Calculated properties

Ba2ScCmO6 (Fm-3m) | r²SCAN | magnitude of CQ(Sc): 10.2 MHz | Sc NQR frequency ν_NQR (highest line): 2.18 MHz | O-site Vzz: 5.48 ×10²¹ V/m² | electric field gradient asymmetry η at the oxygen nucleus: 0.00 | magnitude of CQ(O): 3.39 MHz | O NQR frequency ν_NQR (highest line): 1.02 MHz